Computed values

| Crystal | Space group | System | Theory | Remark | Result | measured |
|---|---|---|---|---|---|---|
| K2CsOBr | P4/mmm | - | GGA-PBEsol | - | average electron effective mass 0.33 mₑ | - |
| Heusler TiCo$_2$Sn | No. 225 | - | GGA-PBEsol | - | magnetic moment 0.50 μB per atom | saturation moment per atom = 0.5 μB (L2_1 Heusler) |
| BaIrNiAu | R3m | - | LDA | - | DOS within ~0.2 eV of E$_F$ 0.596 states/eV per atom; average band velocity magnitude at E$_F$ 3.289 10⁵ m/s | - |
| AgAlTe2 | I-42d | +1.6% biaxial strain in the (110) plane, other dimensions held | AM05 | - | computed minimum direct band gap 1.011 eV | unstrained AgAlTe2 (chalcopyrite, I-42d): band gap = 2.27 eV (300 K) |
| TiPtCu4 | F-43m | - | r2SCAN+rVV10 | - | cell volume per atom 12.6 A^3/atom | - |
| Ni3In2Sn | R32 | - | BEEF-vdW | - | cell volume per atom 18.2 A^3/atom | - |
| Ir$_3$PtAl$_4$ | No. 123 | - | r²SCAN | - | DOS within ~0.2 eV of E$_F$ 0.178 states/eV per atom | - |
| Ga2TeSe | P-6m2 | -1.2% uniaxial strain along [11-20] | HSE06+D3 | without LO-TO splitting | ω$_{max}$(Γ) 302 cm-1 | - |
| SnSi$_5$C$_6$ | No. 21 | - | r²SCAN | - | longitudinal sound speed in the polycrystalline material 10.38 km/s; polycrystalline shear wave velocity 6.528 km/s; Debye temperature from elastic constants 957.9 K | - |
| NbRu$_3$ | No. 139 | in the unit cell of NbAl$_3$ | GGA-PBEsol | - | in-plane ρ$_0$ × λ (⊥ c) 6.228 10⁻¹⁶ Ω m²; product of resistivity and electron mean free path along the c direction 4.483 10⁻¹⁶ Ω m² | - |
| SnHgSeTe | No. 26 | - | LDA (VWN) | - | computed band gap 0.00 eV | - |
| Co$_2$RuSi$_2$ | No. 69 | - | HSE | - | DOS within ~0.4 eV of E$_F$ 0.588 states/eV per atom; highest Γ-point phonon frequency of the simulation cell 547.0 cm-1 | - |
| TaNb3S8 | C2/m | - | HISS | - | DOS within ~0.4 eV of E$_F$ 0.419 states/eV per atom | - |
| Ti$_4$AlGeN$_2$ | No. 187 | - | HSE | - | DOS within ~0.2 eV of E$_F$ 0.348 states/eV per atom | - |
| Sc2GaP | Cmcm | -0.5% biaxial strain in the (001) plane | r²SCAN | - | DOS within ~0.2 eV of E$_F$ 0.488 states/eV per atom; strain energy per atom 0.504 meV/atom; average in-plane normal stress (+ tensile, − compressive) -0.794 GPa | - |
| ScCo$_4$Zn | No. 216 | +4.5% strain applied along the [111] axis | GGA-PBEsol | - | lowest optical-branch frequency at the BZ center (negative for an imaginary mode) 118.8 cm-1 | - |
| VFeCoAl | No. 216 | - | r²SCAN | without LO-TO splitting | ω$_{max}$(Γ) 376 cm-1 | - |
| spinel CdGa$_2$O$_4$ | No. 227 | - | GFN1-xTB (tight binding) | - | cell volume per atom 12.3 A^3/atom | - |
| CdI2-type PdTe$_2$ | - | +2% strain applied along the [11-20] axis | LDA+SOC | - | DOS within ~0.2 eV of E$_F$ 0.517 states/eV per atom; average band velocity magnitude at E$_F$ 5.793 10⁵ m/s | - |
| ScHfAg$_4$ | No. 123 | - | r²SCAN | - | ρ$_{ab}$ (phonon-limited, 300 K) 26.31 uOhm cm; phonon-limited electrical resistivity ρ$_c$ at 300 K 93.75 uOhm cm; λ$_e$-ph 0.344; electron mean free path at 300 K 9.383 nm | - |
| K$_2$BaMoWO$_8$ | No. 160 | - | TPSS | doubtful | direction-averaged hole mass m$_h$ (harmonic mean) 4.626 mₑ | - |
| Cd2Zn3S3Se2 | Imm2 | +3% biaxial strain in the (010) plane, other dimensions held | r2SCAN+D3(BJ)-ATM | - | computed band gap 1.47 eV | - |
| ZrCuGe | No. 129 | - | HSE | doubtful: it includes the strain energy of another functional's geometry | formation energy per atom -0.68 eV/atom | - |
| HfTiN$_2$O | No. 107 | - | GGA-PBEsol | - | elastic modulus C$_{33}$ 265.2 GPa; elastic modulus C$_{44}$ 22.38 GPa; Poisson's ratio (Hill) 0.381; longitudinal sound speed in the polycrystalline material 6.238 km/s; polycrystalline shear wave velocity 2.732 km/s; Debye temperature from elastic constants 368.2 K | - |